| Compound | Space group | Case | Method | Remark | Computed band gap [eV] | experiment |
|---|---|---|---|---|---|---|
| C4OS5 | Pc | under an applied pressure of 2 GPa | HSE06+D3 | - | 2.20 | - |
| SrCaFeGeO6 | F-43m | in the unit cell of SrCaFeSnO6 | HSE06 | - | 0.00 | - |
| rutile MgF2 | P42/mnm | - | HSE06@PBE | - | 9.46 | band gap = 12.2 eV |
| Sn3SeTe5 | P3m1 | - | HSE06+D3(BJ) | - | 0.00 | - |
| Pd4Ag5 | Immm | - | HSEsol | - | 0.00 | - |
| Mg2Cd4Se4TeS | Cm | - | HSE06 | - | 2.01 | - |
| C12O12Ru4S4 | I-43m | under an applied pressure of 1.5 GPa | rVV10 | - | 2.34 | - |
| TiAu4 | Pnma | - | PBEsol | - | 0.00 | - |
| FePd3Pt5 | Imm2 | non-spin-polarized | HSE06 | - | 0.00 | - |
| CsRbPtH4 | I-4m2 | +2% uniaxial strain along [100] | r²SCAN0 | - | 4.43 | - |
| Ba3SrCu4O8 | Cm | biaxial ε_∥ = +2%, (010) plane | PBEsol+D3(BJ) | - | 0.00 | - |
| HfSnPtTe6 | P3m1 | - | HSE06+D3(BJ) | - | 0.00 | - |
| ScInB2O6 | R-3 | - | GW (G0W0 from r²SCAN) | - | 6.45 | - |
| V2MoO6 | P-31m | - | WC | - | 0.00 | - |
| YFeIrSi2 | I-4m2 | biaxial ε_∥ = +1%, (001) plane | r2SCAN | - | 0.00 | - |
| ScSi2 (scandium disilicide) | Cmcm | - | LDA (VWN) | - | 0.00 | - |
| CoPdPt6Ge4 | Pm | - | r2SCAN | - | 0.00 | - |
| CuAlOSe | P4/nmm | under an applied pressure of 1 GPa | HSE03 | - | 0.00 | - |
| SrTaNO2 | Ima2 | biaxially strained by -4.5% in the (001) plane, cell otherwise fixed | GW (G0W0 from PBEsol) | - | 1.92 | unstrained SrTaNO2 (perovskite, I4/mcm): optical gap = 2.1 eV (powder, from absorption onset wavelength, diffuse reflectance) |
| Ni5InAs | P4/mmm | - | LDA | - | 0.00 | - |
| Cs2NaYbI6 | Fm-3m | - | mBEEF | 4f levels left out | 4.00 | - |
| RbCdCl2Br | P4/mmm | under uniaxial strain of +1% in the [001] direction | r²SCAN0 | - | 3.87 | - |
| hexagonal C40 titanium disilicide | - | - | WC | - | 0.00 | TiSi2 (ε): band gap = 0 eV (metallic, no gap) |
| Bi3SbV4O16 | P2 | biaxial ε_∥ = -1.6%, (100) plane | r2SCAN | - | 2.11 | - |